Within r²SCAN+rVV10, atomic hydrogen on chlorine-terminated silicon (100) (2×1) with one chlorine per dimer atom (coverage 0.85 per nm²) (remark: a bond of the surface opens) is found to have an adsorbate net charge from Bader analysis of -0.66 e, a shift in the local vacuum level above the surface upon adsorption of -0.06 eV and a size of the Hirshfeld-partitioned spin moment on the adsorbed species of 0.00 μ_B.
BaSn3 (P63/mmc) (r2SCAN structure) was studied in DFT-PBEsol, where its mean Fermi velocity v$_F$ equals 9.37 ×10⁵ m/s.
The vacancy–O complex (V$_{Ga}$–O$_{N}$) in GaN (charge -1, spin 1/2, about C1 symmetry, nucleus: Ga with 4 N at 1.95 to 1.96 Å, 3.49 Å from the atom with the most spin) was studied in DFT-HSE06 (remark: the isotropic part lacks core polarization), where its ⁶⁹Ga isotropic hyperfine coupling equals -7.32 MHz and its axial hyperfine coupling constant b of ⁶⁹Ga (with A∥ = a + 2b) equals 0.47 MHz.
the surface reaction cyclo[CH$_2$CH$_2$CH$_2$CH$_2$CH$_2$CH$_2$CH$_2$CH](ads) → cyclo[CH$_2$CH$_2$CH$_2$CH$_2$CH$_2$CH$_2$CHCH](ads) + H(ads) on IrSi(011) (Si termination, b < a < c setting) was studied in optB88-vdW//rev-vdW-DF2 (remark: the same calculation in rev-vdW-DF2 missed its lab check), where its activation energy from the adsorbed reactant equals 1.03 eV.
Within r²SCAN+rVV10, tetragonal P42/nmc HfO$_2$ with Ba and Mo substituting 6.25% and 6.25% of the cations, respectively (stress-free, one quasi-random Hf28Ba2Mo2O64 cell) (remark: not checked against measurements; the tetragonal cell is distorted, and is tetragonal only on average) is found to have a shortest pseudocubic lattice parameter of 5.114 angstrom, an intermediate-length cell edge in the pseudocubic setting of 5.143 angstrom and a length of the longest pseudocubic cell edge of 5.208 angstrom.
An O atom (bonded to 2 Si at 1.65 Å with an angle of 113°; 1.6 Å into the amorphous SiO2 from the interface) in a stack of orthorhombic Hf0.5Zr0.5O2(100) on amorphous SiO2 was studied in r²SCAN ΔSCF on HSE06 geometries (remark: atoms' shifts narrowly missed their lab check; one small model of the interface; the alloy is an ordered stand-in; includes this model's interface dipole), where its O 1s core-level shift relative to the mean binding energy inside orthorhombic Hf$_{0.5}$Zr$_{0.5}$O$_2$ equals 1.61 eV.
Si-H bond cleavage in Si(SiH$_3$)$_2$(OH)-H (Si cluster model) by aqueous F⁻ (3 further explicit waters, etchant at 1 mol/L, associative path) was studied in PBE0-D3(BJ)/SMD//B3LYP-D4 (remark: this method missed its lab check), where its Gibbs free energy barrier at 25 °C (largest rise from the reactants or any preceding minimum) equals 77.3 kJ/mol and its lg(k/s⁻¹) per bond from Eyring theory at 25 °C and c(etchant) = 1 mol/L equals -0.8.
Within HSE06 on r²SCAN geometries, an O atom (bonded to 2 In and 1 Zn; 1.74 Å from the defect) at interstitial H (charge +1; as a hydroxyl; nearest metals Zn at 2.4 Å, Zn at 2.5 Å, In at 2.6 Å, Ga at 2.9 Å and In at 3.0 Å) in a-InGaZnO$_4$ model prepared by cooling at 3 K/ps (remark: such values missed their lab check; a learned potential made the glass; includes a lasting rearrangement of the glass) is found to have a nuclear quadrupole coupling constant C_Q of ¹⁷O of 4.59 MHz.
Within r²SCAN+rVV10, Cr(acac)3 adsorbed on hydroxylated α-Al$_2$O$_3$(0001), with 15.3 bridging OH per nm² (coverage 0.73 per nm², intact) (remark: not checked against measurements) is found to have an E$_{slab}$+ads − E$_{slab}$ − E$_{ads}$,free of -0.99 eV.
Within DFT-r2SCAN, the F dopant at the O site of amorphous In-Ga-O with cation ratio In:Ga = 1:2 (at an O site originally bonded to Ga at 1.90 Å, Ga at 1.90 Å, Ga at 1.97 Å, In at 2.54 Å) (remark: a learned potential made the glass; not checked against measurements; one site in one model) is found to have an O vacancy filling energy relative to ½F$_2$ (q = 0 empty, q = +1 filled, E$_F$ at the CBM, negative if exothermic) of -4.96 eV and an O vacancy filling energy relative to ½F$_2$ (q = +2 empty, q = +1 filled, E$_F$ at the CBM, negative if exothermic) of -4.52 eV.
Within harmonic transition-state theory on optB88-vdW//rev-vdW-DF2, the decomposition of surface-bound SiCl$_3$CH$_3$ to surface-bound SiCl$_2$CH$_3$ and chlorine adatom on Ni(111) (remark: the same calculation in rev-vdW-DF2 missed its lab check on barriers) is found to have a base-10 logarithm of the forward reaction rate constant in s⁻¹ at 200 °C of 7.4, a base-10 logarithm of the forward reaction rate constant in s⁻¹ at 300 °C of 8.2, a base-10 logarithm of the forward reaction rate constant in s⁻¹ at 400 °C of 8.8, a 300 °C reverse rate constant per site at unit coverages, log10(k/s⁻¹) of -2.5 and a log10 of the reaction probability per gas-surface collision at 300 °C of -2.8.
An H atom (neighbours Ga at 1.74 Å (which has 4 O), Ga at 1.81 Å (4 O); nearest O at 2.44 and 2.44 Å) at an O vacancy holding one H (charge 0; as H on metal; the missing O was bonded to 3 Ga; nearest metals Ga at 1.8 Å, Ga at 2.0 Å, Ga at 2.3 Å, In at 2.9 Å and Zn at 3.1 Å) in amorphous InGaZnO_x (In/Ga/Zn molar ratio 1/4/1) was studied in HSE06 on r²SCAN geometries (remark: a learned potential made the glass; the structure isn't a minimum in HSE06; this form is never the stable one in HSE06), where its s contribution to the local spin moment in the PAW sphere equals 0.003 electrons.
rutile-structured TiO$_2$ with 2 scandium substituted for titanium and 2 interstitially incorporated hydrogen per 8 formula units (lowest arrangement found, stress-free, space group P1, the ideal rutile cell's axes a ≤ b, single domain at 0 K and fixed strain) was studied in DFT-PBEsol (remark: the same calculation in r2SCAN+rVV10 missed its lab check; undoped rutile TiO2 comes out much too soft), where its orientationally averaged static dielectric constant equals 44.6, its static κ along the a axis equals 43.0, its static κ along the b axis equals 43.4 and its static dielectric tensor component ε$_{cc}$ equals 47.3.
Within r²SCAN ΔSCF on r²SCAN+rVV10 geometries, a Si atom (bonded to H and 3 C) of intact adsorbed SiHMe3 on clean Cu(111) (coverage 1.14 per nm²) (remark: not checked against measurements) is found to have a core-level Si 2p3/2 binding-energy shift (relative to Si bonded to H and 3 C in gaseous SiHMe3, after adding the adsorbate-free surface's work function) of -0.85 eV, an initial-state part of the Si 2p3/2 shift (relative to Si bonded to H and 3 C in gaseous SiHMe3, after adding the adsorbate-free surface's work function) of 1.51 eV and a final-state (screening) part of the Si 2p3/2 shift (relative to Si bonded to H and 3 C in gaseous SiHMe3, after adding the adsorbate-free surface's work function) of -2.36 eV.
the decomposition of surface-bound PH$_3$ to surface-bound PH$_2$ and hydrogen adatom on Ru(0001) was studied in harmonic transition-state theory on optB88-vdW//rev-vdW-DF2 (remark: the same calculation in rev-vdW-DF2 missed its lab check on barriers; the saddle is mainly another motion than the bond's breaking), where its base-10 logarithm of the forward reaction rate constant in s⁻¹ at 200 °C equals 11.1, its base-10 logarithm of the forward reaction rate constant in s⁻¹ at 300 °C equals 11.2, its base-10 logarithm of the forward reaction rate constant in s⁻¹ at 400 °C equals 11.3, its 300 °C reverse rate constant per site at unit coverages, log10(k/s⁻¹) equals 2.2 and its log10 of the reaction probability per gas-surface collision at 300 °C equals 0.0.
Substitutional Zn solute on the Ga site at a coherent (111) twin boundary in cubic GaP (F$\bar{4}$3m) (a rotation twin, charge -1, relative to its site in the bulk on the polar fault's lower-energy side) was studied in r²SCAN (VASP) (remark: not checked against measurements; uncertain by about 0.005 eV from the potential step across the fault), where its E$_{site}$ (hexagonal stacking, 1.2 Å from the fault midplane toward the anion face) equals 0.003 eV, its site energy ΔE in a cubic stacking environment, 2.0 Å from the centre of the planar defect towards the cation-terminated face equals 0.011 eV, its site energy E$_{site}$ in cubic (ABC) stacking at a distance of 4.3 Å from the central plane of the fault in the anion-face direction equals 0.002 eV, its site energy ΔE in a cubic stacking environment, 5.1 Å from the centre of the planar defect towards the cation-terminated face equals 0.001 eV and its site energy E$_{site}$ in cubic (ABC) stacking at a distance of 7.5 Å from the central plane of the fault in the anion-face direction equals 0.002 eV.